Relaxed structures from a DFT study of interstitial H near the interface of amorphous ZrO2 on amorphous Al2O3

They can include metastable forms and reference structures, such as a clean host or a free molecule. Learned potentials proposed many of the starting structures, and made any amorphous part.

A periodic cell (Al52HO158Zr40, net moment 1 μB), relaxed in r2SCAN:
251
Lattice="11 0 0 0 11 0 0 0 23.5601" pbc="T T T"
O 6.677 2.611 0.043
Al 7.78 5.66 0.038
O 0.748 4.508 0.089
Al 3.33 7.117 0.083
Zr 0.051 6.567 0.15
O 9.656 3.081 0.365
Zr 1.147 9.454 0.386
Zr 4.666 2.209 0.452
O 3.761 5.389 0.545
O 7.198 7.243 0.527
O 2.337 0.137 0.55
O 10.117 8.304 1.04
Zr 8.053 8.928 1.077
Zr 4.501 9.956 1.061
O 1.702 7.551 1.25
Zr 8.198 2.054 1.267
O 8.501 0.094 1.42
O 4.414 7.739 1.433
O 0.862 1.926 1.619
O 7.418 4.876 1.616
O 6.329 9.79 1.788
Zr 5.356 5.717 1.941
O 4.38 1.021 1.999
O 4.96 3.613 2.017
Zr 10.991 3.802 2.041
O 10.283 5.87 2.101
O 0.752 9.8 2.38
O 3.31 9.843 2.689
Zr 2.034 0.566 2.759
O 6.927 1.636 2.848
O 9.261 3.286 3.083
O 1.54 4.276 3.092
Zr 10.629 8.002 3.066
O 8.511 8.936 3.106
Zr 2.984 7.899 3.25
O 3.917 6.093 3.394
O 6.64 6.67 3.372
Zr 8.284 5.251 3.522
Zr 7.403 10.716 3.534
Zr 5.098 2.378 3.669
O 1.263 7.026 3.885
O 3.232 1.555 4.108
O 9.049 0.715 4.18
O 6.74 3.918 4.222
O 9.368 6.928 4.407
O 0.927 0.728 4.453
O 5.992 9.514 4.458
Zr 2.557 5.005 4.613
O 4.262 3.878 4.757
Zr 7.41 7.896 4.878
Zr 8.25 2.524 4.962
O 10.861 8.94 4.964
O 3.389 8.386 5.156
O 6.368 1.464 5.296
Zr 10.354 10.835 5.509
O 1.708 3.398 5.645
O 8.382 9.697 5.603
O 7.467 5.946 5.699
Zr 2.28 1.413 5.976
Zr 5.73 4.742 6.005
Zr 10.829 7.164 6.116
O 1.533 5.935 6.192
Zr 4.724 9.445 6.164
O 4.079 0.404 6.302
O 9.955 1.953 6.264
O 10.144 5.171 6.298
O 4.1 5.935 6.466
O 7.63 3.447 6.726
O 6.469 8.293 6.666
O 1.247 10.874 6.777
O 4.786 3.272 7.235
Zr 0.691 4.133 7.238
Zr 5.723 1.433 7.431
Zr 8.43 5.201 7.528
O 1.057 8.105 7.476
O 9.322 7.346 7.634
Zr 7.775 9.688 7.578
O 9.882 10.442 7.564
O 7.742 0.789 7.708
Zr 2.828 6.913 7.704
O 1.55 2.333 7.923
O 5.784 10.357 7.919
O 6.372 5.315 7.984
O 3.721 8.752 7.982
Zr 9.507 1.611 8.242
O 9.961 3.728 8.424
Zr 0.714 9.893 8.463
O 1.498 5.463 8.573
O 3.966 1.02 8.892
Zr 5.063 4.235 9.059
O 6.162 2.448 9.236
O 4.061 6.079 9.442
O 10.972 0.742 9.517
O 8.372 9.286 9.492
Zr 4.296 10.066 9.544
O 8.581 5.588 9.562
Zr 2.244 1.796 9.786
O 3.178 3.668 9.815
O 2.174 10.437 9.834
Zr 9.451 7.453 9.906
O 8.913 2.18 10.142
O 0.034 8.731 10.055
O 5.78 8.511 10.163
O 2.264 7.43 10.301
Zr 2.08 5.36 10.523
O 0.781 3.72 10.639
Zr 9.583 4.058 10.621
O 5.835 10.971 10.677
Zr 5.64 1.908 11.121
O 5.575 4.067 11.101
O 10.652 6.085 11.092
Zr 4.476 7.286 11.086
Zr 7.279 9.628 11.192
Zr 10.178 0.859 11.463
O 3.717 1.606 11.454
O 3.676 9.137 11.464
O 8.453 7.857 11.6
Zr 1.558 8.973 11.568
O 1.288 1.448 11.757
O 8.215 0.347 11.952
O 8.242 4.481 12.158
O 3.253 5.934 12.212
O 6.172 6.582 12.222
O 10.166 2.734 12.289
Al 6.516 4.85 12.3
O 10.943 10.116 12.305
Al 0.875 3.18 12.366
Al 2.746 1.231 12.909
Al 10.783 6.302 12.868
O 6.488 2.128 12.955
O 1.143 7.476 13.033
Al 7.561 7.364 13.125
O 0.703 4.804 13.193
O 6.969 9.113 13.175
O 2.12 10.479 13.4
Al 8.123 1.353 13.532
O 2.227 2.909 13.536
O 9.121 6.338 13.693
O 4.259 0.649 13.822
Al 2.754 6.61 13.806
O 9.825 0.748 13.87
O 6.631 4.637 14.062
Al 8.418 4.567 14.137
O 3.574 8.198 14.145
Al 0.331 10.683 14.058
Al 5.632 1.539 14.408
Al 3.591 10.022 14.421
O 8.657 2.837 14.476
O 7.038 0.475 14.735
O 4.396 5.872 14.671
Al 1.551 4.088 14.833
Al 6.873 9.701 14.847
O 6.79 7.329 14.915
O 0.875 1.201 15.075
Al 10.242 2.13 15.083
O 1.966 5.832 15.246
Al 4.927 7.538 15.185
Al 5.411 4.622 15.317
O 10.838 9.641 15.4
O 10.855 3.837 15.475
O 5.202 9.499 15.454
O 5.225 2.82 15.572
O 8.25 9.179 15.828
O 8.453 5.223 15.96
O 3.079 10.788 15.95
Al 8.227 7.305 16.078
Al 2.209 1.331 16.217
O 2.411 3.188 16.163
O 10.006 7.083 16.387
O 9.663 1.216 16.491
Al 9.354 10.415 16.531
Al 10.272 5.192 16.598
Al 0.085 8.453 16.685
O 4.321 7.362 16.854
Al 2.303 6.247 16.985
O 5.876 4.905 17.06
Al 4.381 10.28 17.154
Al 5.517 2.393 17.329
O 1.652 7.912 17.338
O 5.317 0.719 17.46
O 7.257 2.848 17.509
Al 7.662 4.657 17.487
O 0.75 5.495 17.529
Al 8.516 1.656 17.711
O 7.38 7.156 17.672
O 10.374 9.698 17.816
O 8.046 10.974 17.808
O 2.514 1.537 17.925
Al 2.565 3.38 17.956
Al 5.628 7.6 17.996
O 9.602 4.367 18.087
O 3.224 5.162 18.068
O 5.574 9.325 18.196
O 3.017 10.051 18.381
O 4.44 3.152 18.59
Al 4.935 4.962 18.642
Al 2.169 8.643 18.872
Al 6.919 10.213 18.886
O 1.192 3.534 19.131
Al 0.175 5.04 19.199
O 7.629 5.099 19.235
O 9.129 2.064 19.282
Al 2.728 0.486 19.424
O 5.329 6.566 19.363
Al 8.039 6.944 19.438
Al 10.73 10.379 19.41
O 9.77 6.846 19.636
O 0.903 0.622 19.728
O 7.726 8.848 19.7
Al 8.827 3.836 19.753
O 0.711 8.982 19.834
O 1.155 6.225 20.159
O 3.078 7.901 20.16
O 6.71 0.412 20.271
Al 1.063 2.288 20.37
O 2.813 1.978 20.458
O 5.392 4.406 20.462
Al 8.273 1.269 20.647
Al 4.034 3.2 20.599
Al 0.039 7.539 20.586
O 9.499 10.842 20.583
O 10.264 4.261 20.702
O 3.754 10.607 20.757
Al 2.726 6.293 20.996
O 7.895 3.008 21.08
Al 5.754 6.042 21.189
O 7.29 6.932 21.152
O 3.011 4.509 21.334
Al 5.267 0.255 21.437
Al 7.268 8.66 21.393
Al 3.989 8.845 21.384
O 5.115 2.215 21.649
O 5.687 9.342 21.663
Al 6.457 3.413 21.931
O 4.361 6.929 21.937
O 0.478 2.403 22.049
O 0.066 8.085 22.286
Al 9.571 10.576 22.314
O 8.373 0.932 22.507
Al 10.371 3.866 22.478
O 6.431 5.036 22.623
O 1.978 6.355 22.644
O 8.39 9.31 22.591
H 7.544 0.56 22.843
O 9.431 5.51 22.941
O 3.153 8.909 23.044
Al 2.521 4.531 23.102
O 0.064 10.965 23.077
O 5.175 0.304 23.222
O 2.79 2.755 23.425
Al 1.288 1.524 23.46

A periodic cell (Al52HO158Zr40, charge -1), relaxed in r2SCAN:
251
Lattice="11 0 0 0 11 0 0 0 23.5601" pbc="T T T"
O 6.598 2.617 0.004
O 0.669 4.507 0.147
Zr 10.976 6.57 0.132
Al 3.248 7.111 0.113
H 7.304 10.914 0.127
Zr 4.633 2.2 0.435
Zr 1.141 9.434 0.406
O 9.572 3.089 0.528
O 3.668 5.378 0.586
O 2.317 0.123 0.66
Zr 8.182 1.596 0.813
Zr 8.079 9.278 0.944
O 10.148 8.375 1.009
Zr 4.527 9.929 1.119
O 1.692 7.506 1.27
O 7.336 5.367 1.45
O 4.398 7.729 1.415
O 0.847 1.924 1.673
O 8.932 10.997 1.736
O 6.324 9.835 1.901
O 4.359 1.052 2.034
O 5.008 3.645 2.014
Zr 5.215 5.726 1.958
Zr 10.978 3.78 2.124
O 10.152 5.908 2.079
O 0.846 9.724 2.462
O 6.98 1.546 2.622
Zr 2.115 0.583 2.795
O 3.374 9.849 2.78
Zr 10.495 8.099 3.038
O 1.572 4.318 3.085
O 8.446 8.887 3.094
Zr 8.266 5.391 3.248
Zr 2.822 7.953 3.294
O 3.794 6.17 3.402
O 9.469 3.666 3.537
O 6.526 6.653 3.474
Zr 5.219 2.344 3.606
Zr 7.461 10.756 3.61
O 1.088 7.09 3.98
O 3.312 1.603 4.145
O 6.957 3.96 4.172
O 9.096 0.819 4.286
O 9.297 6.919 4.386
O 1.002 0.737 4.498
O 5.989 9.545 4.509
Zr 2.642 4.937 4.628
O 4.42 3.917 4.687
Zr 7.385 7.903 4.882
Zr 8.366 2.587 5.027
O 10.782 8.993 4.973
O 6.501 1.466 5.171
O 3.333 8.381 5.202
Zr 10.41 10.87 5.542
O 8.361 9.762 5.59
O 1.787 3.364 5.666
O 7.444 6.014 5.815
Zr 2.361 1.402 6.02
Zr 5.809 4.75 6.012
Zr 10.913 7.137 5.993
O 1.583 5.888 6.162
Zr 4.733 9.425 6.17
O 4.171 0.4 6.278
O 10.069 2.056 6.33
O 10.151 5.21 6.324
O 4.144 5.903 6.47
O 7.677 3.491 6.717
O 6.476 8.311 6.695
O 1.316 10.856 6.805
O 4.829 3.23 7.209
Zr 0.68 4.108 7.214
O 1.052 8.069 7.435
Zr 5.753 1.405 7.461
Zr 8.442 5.303 7.57
Zr 7.804 9.684 7.571
O 9.917 10.459 7.564
O 7.784 0.815 7.661
Zr 2.847 6.887 7.69
O 9.281 7.391 7.664
O 1.539 2.332 7.942
O 6.384 5.257 8.046
O 3.724 8.731 8.001
O 5.813 10.354 7.951
Zr 9.542 1.631 8.274
O 9.967 3.767 8.459
O 1.514 5.433 8.549
Zr 0.728 9.86 8.46
O 3.907 0.982 8.832
Zr 5.062 4.157 9.072
O 6.123 2.365 9.283
O 4.065 6.035 9.438
O 10.976 0.731 9.537
O 8.397 9.353 9.513
O 8.571 5.623 9.602
Zr 4.286 10.063 9.555
Zr 2.232 1.771 9.792
O 3.176 3.638 9.828
Zr 9.447 7.483 9.9
O 2.163 10.414 9.853
O 0.054 8.711 10.048
O 8.922 2.192 10.144
O 5.785 8.51 10.158
O 2.277 7.42 10.282
Zr 2.09 5.353 10.505
O 0.787 3.726 10.641
Zr 9.604 4.085 10.621
O 5.793 10.963 10.696
O 5.585 4.021 11.122
O 10.659 6.088 11.085
Zr 4.475 7.274 11.063
Zr 7.264 9.642 11.187
Zr 5.668 1.881 11.263
Zr 10.138 0.883 11.485
O 3.727 1.569 11.463
O 3.674 9.116 11.47
O 8.45 7.872 11.594
Zr 1.551 8.971 11.569
O 1.28 1.454 11.762
O 8.14 0.414 11.946
O 8.239 4.461 12.142
O 3.255 5.932 12.212
O 6.175 6.59 12.188
O 10.169 2.759 12.291
Al 6.527 4.865 12.278
O 10.906 10.117 12.276
Al 0.879 3.185 12.364
Al 2.741 1.233 12.92
Al 10.786 6.298 12.861
O 1.139 7.473 13.031
O 6.386 2.068 13.123
Al 7.561 7.362 13.114
O 0.698 4.802 13.197
O 6.975 9.111 13.159
O 2.083 10.466 13.352
O 2.217 2.907 13.54
Al 8.046 1.347 13.576
O 9.122 6.329 13.672
O 9.794 0.757 13.843
Al 2.755 6.6 13.814
O 4.185 0.644 13.908
O 6.656 4.724 14.034
Al 0.299 10.679 14.027
Al 8.426 4.569 14.118
O 3.526 8.199 14.163
Al 3.515 9.999 14.407
O 8.632 2.84 14.478
Al 5.556 1.408 14.714
O 4.387 5.939 14.69
O 7.08 0.407 14.784
Al 1.534 4.054 14.84
Al 6.882 9.646 14.844
O 6.792 7.364 14.913
O 0.842 1.181 15.068
Al 10.21 2.118 15.08
O 1.957 5.795 15.25
Al 4.912 7.59 15.212
Al 5.44 4.71 15.283
O 10.818 9.616 15.34
O 5.187 9.498 15.407
O 5.187 2.98 15.496
O 10.827 3.827 15.469
O 8.26 9.154 15.833
O 8.434 5.231 15.96
O 2.935 10.644 15.954
Al 8.228 7.301 16.097
Al 2.182 1.26 16.221
O 2.358 3.131 16.176
O 10.018 7.067 16.361
O 9.613 1.204 16.49
Al 9.32 10.407 16.524
Al 10.239 5.174 16.598
Al 0.097 8.447 16.627
O 5.198 0.844 16.735
O 4.415 7.485 16.904
O 5.888 4.934 17.048
Al 2.209 6.193 16.991
Al 4.391 10.277 17.06
Al 5.462 2.487 17.21
O 1.659 7.889 17.306
O 7.215 2.812 17.477
Al 7.657 4.615 17.477
O 0.699 5.462 17.548
Al 8.476 1.625 17.739
O 7.413 7.234 17.703
O 10.397 9.691 17.752
O 2.515 1.476 17.93
O 8.033 10.935 17.861
Al 2.557 3.329 17.957
O 3.208 5.163 18.034
O 9.562 4.339 18.077
Al 5.696 7.746 18.051
O 5.66 9.509 18.196
O 3.088 10.039 18.385
O 4.415 3.126 18.515
Al 4.919 5.018 18.602
Al 2.214 8.623 18.837
O 1.178 3.508 19.135
Al 7.067 10.132 19.078
Al 0.14 5.012 19.228
O 7.595 5.093 19.203
O 9.085 2.091 19.291
Al 10.762 10.36 19.336
O 5.359 6.635 19.359
Al 2.727 0.456 19.457
Al 8.019 6.908 19.485
O 9.764 6.79 19.64
O 0.905 0.602 19.757
Al 8.785 3.844 19.765
O 0.724 8.952 19.766
O 7.635 8.699 19.896
O 1.151 6.201 20.142
O 3.067 7.891 20.169
O 6.728 0.417 20.33
Al 1.041 2.285 20.407
O 5.279 4.447 20.362
O 9.457 10.787 20.386
O 2.794 1.972 20.454
Al 3.991 3.209 20.605
Al 0.041 7.529 20.557
Al 8.283 1.315 20.7
O 10.231 4.217 20.731
O 3.779 10.589 20.763
O 7.792 3.066 21.044
Al 2.689 6.283 21.023
Al 5.668 6.029 21.144
O 7.322 6.742 21.228
O 2.963 4.49 21.37
Al 3.982 8.832 21.417
Al 5.298 0.206 21.489
O 5.075 2.231 21.636
Al 7.281 8.478 21.723
O 5.692 9.314 21.745
O 4.308 6.918 21.945
Al 6.402 3.411 21.963
O 0.48 2.427 22.101
Al 9.699 10.668 22.117
O 0.097 8.041 22.254
O 8.793 1.139 22.39
O 8.633 9.36 22.472
Al 10.284 3.821 22.558
O 6.245 5.036 22.616
O 1.923 6.319 22.657
O 9.364 5.521 22.912
O 0.199 10.938 22.961
Al 2.437 4.517 23.127
O 3.09 8.893 23.053
O 4.939 0.302 23.232
Al 7.646 5.943 23.277
Al 1.281 1.502 23.497
O 2.748 2.75 23.465
O 7.2 7.643 23.554

A periodic cell (Al52HO158Zr40, net moment 1 μB), relaxed in r2SCAN:
251
Lattice="11 0 0 0 11 0 0 0 23.5601" pbc="T T T"
H 5.964 8.505 0.01
O 0.737 4.519 0.129
Zr 0.023 6.54 0.239
Zr 1.207 9.502 0.264
Zr 4.646 2.204 0.388
O 2.404 0.164 0.49
O 9.62 3.083 0.534
O 3.891 5.372 0.502
O 6.902 7.174 0.558
Zr 8.13 1.779 0.787
O 8.792 10.853 0.936
O 9.74 8.014 1.094
Zr 7.904 8.96 1.051
Zr 4.525 9.986 1.061
O 1.325 7.689 1.458
O 4.317 7.73 1.481
O 0.898 1.92 1.615
O 7.462 4.973 1.565
Zr 5.409 5.735 1.929
O 6.321 9.953 1.929
O 4.365 1.021 1.979
O 5.03 3.612 2.01
O 10.207 5.665 2.103
Zr 0.039 3.756 2.18
O 0.587 10.004 2.216
O 7.033 1.527 2.563
Zr 2.081 0.6 2.738
O 3.203 9.803 2.656
Zr 10.636 8.28 2.928
O 1.69 4.312 3.04
O 8.489 9.094 3.11
Zr 8.396 5.348 3.344
Zr 2.973 7.872 3.286
O 3.962 6.09 3.408
O 6.71 6.7 3.365
Zr 5.237 2.318 3.559
O 9.572 3.601 3.652
Zr 7.359 10.766 3.69
O 1.165 7.133 3.941
O 3.336 1.561 4.106
O 9.108 0.763 4.187
O 6.998 3.911 4.187
O 9.418 7.014 4.302
O 1.015 0.74 4.465
O 5.986 9.484 4.509
Zr 2.765 4.843 4.614
O 4.489 3.81 4.731
Zr 7.483 7.912 4.883
O 10.898 9.068 4.885
Zr 8.394 2.525 5.032
O 6.542 1.371 5.11
O 3.405 8.331 5.182
Zr 10.407 10.883 5.534
O 1.781 3.333 5.628
O 8.391 9.731 5.638
O 7.569 5.98 5.707
Zr 0.113 7.155 5.781
Zr 2.386 1.375 5.986
Zr 5.905 4.704 6
O 1.7 5.855 6.085
Zr 4.777 9.387 6.21
O 4.205 0.372 6.294
O 10.067 1.991 6.304
O 10.231 5.388 6.413
O 4.217 5.846 6.466
O 7.757 3.505 6.707
O 6.493 8.248 6.665
O 1.337 10.849 6.785
O 4.923 3.204 7.2
Zr 0.722 4.115 7.206
O 1.052 8.027 7.379
Zr 5.778 1.348 7.504
Zr 8.491 5.34 7.59
Zr 7.864 9.548 7.643
O 9.95 10.427 7.563
O 7.797 0.776 7.663
Zr 2.901 6.852 7.654
O 8.984 7.546 7.847
O 1.601 2.338 7.918
O 6.437 5.285 7.994
O 3.722 8.708 7.989
O 5.847 10.281 7.976
Zr 9.538 1.607 8.276
O 10.008 3.756 8.424
Zr 0.753 9.826 8.436
O 1.576 5.422 8.511
O 3.985 0.975 8.874
Zr 5.097 4.194 9.032
O 6.176 2.389 9.268
O 4.102 6.05 9.421
O 0.012 0.736 9.518
O 8.605 5.602 9.615
O 8.458 9.5 9.629
Zr 4.308 10.032 9.565
Zr 2.243 1.76 9.785
O 3.221 3.634 9.781
O 2.188 10.412 9.829
Zr 9.421 7.515 9.954
O 0.071 8.706 10.042
O 8.944 2.189 10.134
O 5.81 8.501 10.17
O 2.287 7.404 10.285
Zr 2.129 5.342 10.489
O 0.82 3.729 10.649
Zr 9.614 4.08 10.636
O 5.779 10.967 10.737
O 5.605 4.067 11.08
O 10.646 6.093 11.106
Zr 4.5 7.263 11.08
Zr 5.621 1.91 11.17
Zr 7.266 9.679 11.242
Zr 10.17 0.853 11.469
O 3.694 1.611 11.461
O 3.683 9.104 11.466
O 8.408 7.883 11.628
Zr 1.562 8.951 11.575
O 1.278 1.441 11.765
O 8.178 0.415 11.974
O 8.254 4.479 12.17
O 3.249 5.916 12.202
O 6.166 6.575 12.232
O 10.177 2.735 12.283
Al 6.53 4.844 12.303
O 10.931 10.103 12.305
Al 0.883 3.184 12.374
Al 2.726 1.23 12.925
Al 10.777 6.298 12.879
O 6.453 2.155 12.994
O 1.144 7.469 13.033
Al 7.537 7.377 13.15
O 0.68 4.797 13.221
O 6.959 9.133 13.214
O 2.107 10.469 13.402
O 2.228 2.918 13.543
Al 8.105 1.374 13.557
O 9.108 6.353 13.705
O 4.238 0.652 13.838
Al 2.751 6.596 13.809
O 9.809 0.75 13.872
O 6.624 4.644 14.067
O 3.555 8.195 14.143
Al 0.31 10.679 14.066
Al 8.412 4.582 14.155
Al 5.605 1.542 14.443
Al 3.572 10.018 14.437
O 8.656 2.85 14.48
O 4.377 5.87 14.658
O 7.021 0.494 14.757
Al 1.529 4.095 14.846
O 6.767 7.324 14.92
Al 6.851 9.725 14.879
O 0.865 1.21 15.054
Al 10.234 2.138 15.091
Al 4.906 7.541 15.182
Al 5.394 4.625 15.315
O 1.945 5.84 15.263
O 10.817 9.662 15.43
O 10.839 3.847 15.506
O 5.173 9.505 15.454
O 5.209 2.831 15.59
O 8.229 9.187 15.846
O 8.431 5.227 15.97
O 3.039 10.786 15.964
Al 8.21 7.313 16.072
Al 2.171 1.334 16.229
O 2.382 3.191 16.172
O 9.98 7.096 16.399
O 9.665 1.236 16.503
Al 10.244 5.2 16.624
Al 9.333 10.435 16.559
Al 0.043 8.474 16.723
O 4.296 7.357 16.843
Al 2.252 6.269 17.002
O 5.836 4.902 17.064
Al 4.323 10.299 17.183
Al 5.496 2.408 17.353
O 1.617 7.938 17.363
O 5.276 0.732 17.451
Al 7.624 4.689 17.508
O 7.242 2.867 17.56
O 0.698 5.543 17.577
Al 8.53 1.686 17.738
O 7.354 7.138 17.651
O 8.01 0.015 17.772
O 2.42 1.542 17.94
O 10.333 9.71 17.862
Al 2.491 3.386 17.968
Al 5.609 7.612 17.973
O 9.554 4.378 18.105
O 3.158 5.178 18.081
O 5.53 9.335 18.181
O 2.964 10.077 18.42
O 4.361 3.153 18.573
Al 4.861 4.971 18.62
Al 6.879 10.251 18.84
Al 2.099 8.674 18.901
O 1.117 3.571 19.139
O 9.191 2.032 19.307
Al 0.109 5.09 19.256
O 7.603 5.143 19.255
O 5.29 6.578 19.329
Al 8.044 6.97 19.412
Al 2.621 0.521 19.455
Al 10.627 10.372 19.506
O 7.728 8.865 19.593
Al 8.786 3.823 19.748
O 9.773 6.83 19.664
O 0.805 0.632 19.759
O 0.656 8.984 19.892
O 6.679 0.438 20.21
O 3.018 7.913 20.18
O 1.092 6.221 20.292
Al 0.915 2.32 20.375
O 5.29 4.423 20.417
O 2.682 2.025 20.469
Al 3.918 3.223 20.588
Al 8.264 1.252 20.667
O 10.204 4.22 20.747
Al 10.99 7.561 20.676
O 9.415 10.764 20.698
O 3.679 10.673 20.784
O 7.732 3.002 20.912
Al 2.684 6.318 21.049
Al 5.775 6.065 21.082
O 7.282 7.003 21.116
Al 7.268 8.742 21.286
Al 3.959 8.918 21.321
Al 5.265 0.289 21.392
O 2.956 4.547 21.378
O 5.659 9.39 21.466
O 5.013 2.215 21.598
Al 6.353 3.441 21.8
O 4.401 6.944 21.88
O 0.43 2.432 22.1
O 8.399 1.133 22.429
O 0.094 8.081 22.39
O 6.445 5.062 22.485
Al 10.335 3.861 22.561
O 8.319 9.247 22.572
Al 9.398 10.686 22.561
O 2.052 6.418 22.788
O 9.4 5.505 22.942
O 3.202 8.891 23.035
O 0.112 10.961 23
O 5.175 0.299 23.197
Al 2.514 4.561 23.15
Al 1.288 1.524 23.436
O 2.779 2.788 23.442
O 6.568 2.73 23.488
Al 7.729 5.704 23.486
Al 3.579 7.095 23.511
